Simulation summary

HSE06 ΔSCF on r²SCAN geometries run on InGaZnO4 [P2/m], Li on Zn's site next to a vacancy of O, Ga and Zn ordered in rows, charge -1, on the O site with 1 Zn at 1.98 Å and 3 In at 2.15 to 2.17 Å, atom: In with 5 O at 2.22 to 2.27 Å, 2.0 Å from the defect (remark: such values missed their lab check, which had only other elements) finished: core-level In 3d binding-energy shift (relative to the same site in the perfect crystal) = -0.61 eV, core-level In 3d binding-energy shift (relative to the mean over In's sites in the perfect crystal) = -0.59 eV